First-principles data

Compound & Symmetry & System & Theory & Result & measured \\
\hline
Cs$_{2}$F$_{6}$NaRh & Fm$\bar{3}$m, #225 & - & r2SCAN & optical transition energy (median) 13.05 eV & - \\
MgSbSe$_{3}$ & R$\bar{3}$, #148 & - & rev-vdW-DF2 & formation enthalpy -0.48 eV/atom & - \\
AsCuK$_{4}$LiP & Cm, #8 & - & HSE06 & formation enthalpy -0.45 eV/atom & - \\
FeB-type manganese monoboride & - & - & r2SCAN & calculated bandgap energy 0.00 eV & band gap = 0 eV (a metal, no gap) \\
BaBiNaO$_{6}$Ti & F$\bar{4}$3m, #216 & (001)-plane biaxial strain: -0.5% & SCAN+rVV10 & strain energy per atom 0.888 meV atom⁻¹; mean biaxial stress (tension positive) -1.800 GPa & - \\
L12 Pd$_{3}$Ti & - & - & LDA & calculated bandgap energy 0.00 eV & - \\
ordered PbCd$_{2}$Se$_{1.5}$Te$_{1.5}$ & Cm, #8 & P = 1.5 GPa & PBEsol+D3(BJ) & harmonic mean of the directional hole effective masses 0.646 mₑ & - \\
ordered Hf$_{0.75}$Ti$_{0.25}$Fe$_{2}$ & R3m, #160 & - & PET-OMat-S (machine-learned potential) & volume 13.7 Å³/atom & - \\